Calculated properties

r²SCAN on r²SCAN+rVV10 geometries predicts that a Cl atom (bonded to Si; one of 2 alike) of intact adsorbed SiCl4 on pristine RuAl (110) facet (coverage 1.00 per nm²) (remark: at best metastable, as a reacted form is lower; a charge-transfer final state, so the main line may lie higher) has a net Bader charge of the core-ionized chlorine atom, core-hole charge included of -0.12 e and a Bader electrons gained by the adsorbate upon core-hole creation (overestimates the charge transfer) of 0.75.
r²SCAN gives a Zn atom (bonded to 4 O at 1.89 to 2.08 Å) in non-crystalline In–Ga–Zn oxide with [In]:[Ga]:[Zn] = 1:3:2 (defect-free, quenched sample 2) (remark: such values missed their lab check; a learned potential made the glass) a ⁶⁷Zn NMR quadrupolar coupling parameter C_Q of 15.8 MHz and a η_Q of 0.83.
HISS predicts that a complex of a vacant O site and a Zr dopant on a Hf site in monoclinic HfO2 (on the O site with 4 Hf neighbours at a mean 2.20 Å, net spin 1 μB at charge +1 and 0 μB at charge 0, in a metastable form at charge +1) (remark: the host also self-traps holes; such values missed their lab check) has a vertical photoluminescence energy for hole capture at charge 0 of 3.25 eV and a vertical optical transition energy for hole ionization at q = +1 of 5.32 eV.
LAK on r²SCAN geometries gives a Zn atom (bonded to 4 O; to 5 O without the defect; 3.36 Å from the defect) at an O vacancy (charge 0; the missing O was bonded to 1 In and 2 Ga; nearest metals In at 1.6 Å, Ga at 1.7 Å, Ga at 2.9 Å, In at 3.1 Å and Zn at 3.4 Å) in amorphous In-Ga-Zn oxide (In:Ga:Zn = 1:2:1) (remark: such values missed their lab check; a learned potential made the glass; includes a lasting rearrangement of the glass; the sign means little, as η is near 1) a ⁶⁷Zn NMR quadrupolar coupling parameter C_Q of 35.5 MHz.
optB88-vdW//rev-vdW-DF2 predicts that the reaction Ni(CH3CH(CH3)NCHCHNC(CH3)CH3)(iPr-dad)* → Ni(iPr-dad)* + CH3CH(CH3)NCHCHNC(CH3)CH3* on Al/Ni-terminated NiAl(110) (iPr-dad: 1,4-diisopropyl-1,4-diazabutadiene) (remark: this method puts whole depositions too far uphill) has a reaction energy relative to isolated adsorbed species, without coadsorbate interactions of -0.35 eV.
HSE06 (relaxed in HSE06) predicts that Cl_O in amorphous Ga-Zn oxide (Ga:Zn = 1:5) (at an O site originally bonded to Zn at 1.90 Å, Zn at 1.95 Å, Zn at 1.99 Å, Zn at 2.06 Å, Fermi level at the conduction band minimum, against ½Cl2 and ½O2) (remark: a learned potential made the glass; not checked against measurements; one site in one model; includes a lasting rearrangement of the glass) has a formation energy in charge state -1 of 2.80 eV.
ωB97M-V//ωB97X-D3(BJ) gives the gas-phase ion-pair formation e⁻ + AlH2Ph → AlH2⁺ + Ph⁻ + e⁻ (remark: not checked against measurements) a thermochemical threshold E_th(0 K) of 9.90 eV.
RPBE//rev-vdW-DF2 gives scission of surface-bound CC(O)CHC(C)O into surface-bound CHC(C)O and CCO on Rh(211) predosed with O to 5.6 atoms/nm² (1.07 nm² cell) (remark: not checked against measurements; the layer rearranges into a higher form than its reference, and a lower one may exist; the search may have missed a lower arrangement of the layer) a reaction energy relative to isolated adsorbed species, without coadsorbate interactions of -0.38 eV.